DFT results

crystal, symmetry, case, theory, defect formation energy [eV]
SnSi2O6, C2, "neutral O vacancy (site 2 of 3), 36-atom cell, from the pure elements", DFT (PBEsol), 5.3